Calculated properties

Formula  Space group  Theory  Result
tolbachite (copper(II) chloride)  -  r2SCAN+U+rVV10  quadrupole coupling size (Cl) 21.6 MHz; highest NQR line (Cl) 11.0 MHz
Co3Sn4  No. 166  r²SCAN  calculated band gap 0.00 eV
C20H10La2O18  No. 2  r2SCAN+rVV10 shifted to the HSE06 gap  refractive index at long wavelengths 1.77; electronic permittivity 3.15; refractive index at 589 nm 1.82; birefringence at long wavelengths 0.262; birefringence at 589 nm 0.300; Abbe number 22
CaPd5As2  Immm  r²SCAN  reflectance (450 nm) 45 %; reflectance (550 nm) 51 %; reflectance (633 nm) 50 %; reflectance (650 nm) 51 %
Li3MnSbO6  C2  r2SCAN+U  nearest neighbours (Mn–O) 1.90 Å; nearest neighbours (Sb–O) 1.97 Å; nearest neighbours (Li–O) 2.03 Å
KYC8O8  P4/mcc  HSE06  calculated least direct gap 3.81 eV; calculated band gap with spin-orbit coupling 3.71 eV
Ti6RhSb2  No. 189  r²SCAN  unscreened plasma energy of free electrons 3.07 eV; least unscreened plasma energy over polarisations 1.69 eV; lowest plasmon 17.10 eV; plasmonic quality −ε1/ε2 at 633 nm 0.08; sunlight absorbed by an opaque piece 43 %; daylight through a 10 nm film 26 %
Sr2PtCuIn4  No. 38  r²SCAN  plasma frequency 4.28 eV; rms Fermi velocity 6.59 ×10⁵ m/s; resistivity times mean free path 19.0 ×10⁻¹⁶ Ω m²; lowest plasma frequency 3.67 eV; highest plasma frequency 4.59 eV; resistivity times mean free path along best axis 17.0 ×10⁻¹⁶ Ω m²
Th2AsI2  No. 164  r2SCAN+rVV10  unscreened plasma energy of free electrons 3.10 eV; least unscreened plasma energy over polarisations 0.39 eV; lowest plasmon 15.97 eV; sunlight absorbed by an opaque piece 59 %; daylight through a 10 nm film 60 %; width of hyperbolic range 0.94 eV
K3SnGe2Br9  No. 164  r2SCAN+rVV10  electron mass (in the ab plane) 0.27 m_e; electron mass (along c) 0.22 m_e
Fr2ZrTe3O12  R-3m  r²SCAN  calculated least direct gap 2.92 eV; calculated band gap with spin-orbit coupling 2.44 eV; calculated least direct gap with spin-orbit coupling 2.93 eV
Li4NiSeO6  No. 5  r2SCAN+U  site moments (Ni) 1.68 μB
C14H11LiO4  No. 2  r2SCAN+rVV10  elastic constant (C24) 2.5 GPa; elastic constant (C25) 2.3 GPa; elastic constant (C26) 2.3 GPa; elastic constant (C34) 8.4 GPa; elastic constant (C35) -2.2 GPa; elastic constant (C36) -1.1 GPa
SrTeSe2  No. 6  r2SCAN+rVV10 shifted to the HSE06 gap  refractive index at long wavelengths 3.35; electronic permittivity 11.2; refractive index at 589 nm 3.85; birefringence at long wavelengths 1.221; birefringence at 589 nm 2.287; onset of direct absorption at 1 per μm 1.15 eV
AuTaS2  No. 187  r²SCAN  resistivity times mean free path along worst axis 104 ×10⁻¹⁶ Ω m²
Sn4SbTe2Se  No. 10  r2SCAN+rVV10  band centre from the Fermi level (filled shells, Se 4p) -3.27 eV
La4Ir7Ge6  No. 229  r²SCAN  states at the Fermi level per eV per atom of its element (La 5d) 0.51; states at the Fermi level per eV per atom of its element (La 4f) 0.038; states at the Fermi level per eV per atom of its element (Ir 5d) 0.40; states at the Fermi level per eV per atom of its element (Ge 4s) 0.034; states at the Fermi level per eV per atom of its element (Ge 4p) 0.25
YRuAl  No. 62  r²SCAN  plasma frequency 2.83 eV; rms Fermi velocity 3.48 ×10⁵ m/s; resistivity times mean free path 22.9 ×10⁻¹⁶ Ω m²; lowest plasma frequency 2.32 eV; highest plasma frequency 3.44 eV; resistivity times mean free path along best axis 14.8 ×10⁻¹⁶ Ω m²
Sc2NiGe2  P4/mbm  r²SCAN  volume 16.8 Å³/atom
KDyP4O12  No. 15  r²SCAN  mean electron mass 0.52 m_e
La3Pt2Si4  No. 12  r²SCAN  mean Bader basin volume (La) 21.8 Å³; mean Bader basin volume (Pt) 27.5 Å³; mean Bader basin volume (Si) 20.1 Å³
Na2Re3S6  No. 15  r²SCAN  hole mass (at 15° from a) 1.4 m_e; hole mass (along b) 3.2 m_e; hole mass (at 15° from the normal to the ab plane) 4.0 m_e
TiAl5  Cmmm  r²SCAN  colour CIELAB (L*) 84; colour CIELAB (a*) -2; colour CIELAB (b*) -2; colour CIELAB (C*) 2
Sc2PdSi3  Cm  r²SCAN  interband ε2 (3 eV) 15; interband ε2 (5 eV) 9.9
Sc2InSn2  No. 127  r²SCAN  absorption of a small sphere in water (400 to 700 nm) 13 μm²/μm³; absorption of a small sphere in water (700 to 1350 nm) 4.5 μm²/μm³
Sc6WO12  R-3  r²SCAN  bulk modulus 181 GPa
C3H10Cl2N2  No. 14  HSE06  calculated band gap 6.44 eV
lammerite (copper(II) arsenate)  -  r²SCAN  elastic constant (C46) 11.3 GPa
Mg6Pd5As  Immm  r²SCAN  states at the Fermi level per eV per atom of its element (Pd 4d) 0.16; states at the Fermi level per eV per atom of its element (As 4s) 0.029; states at the Fermi level per eV per atom of its element (As 4p) 0.42
C9H8Br2O  No. 14  r2SCAN+rVV10 shifted to the HSE06 gap  refractive index at long wavelengths 1.80; electronic permittivity 3.25; refractive index at 589 nm 1.84; birefringence at long wavelengths 0.048; birefringence at 589 nm 0.053; Abbe number 27
NaSr2InBr6  No. 146  r2SCAN with spin–orbit coupling  valence spin splitting 13 meV; valence spin splitting coefficient α 0.06 eV Å; conduction spin splitting 0.00 meV; conduction spin splitting coefficient α 0.07 eV Å
CaCl2·4H2O  P21/c  r2SCAN+rVV10  electron mass (at 8° from c) 0.45 m_e; electron mass (at 8° from the normal to the bc plane) 0.48 m_e; electron mass (along b) 0.51 m_e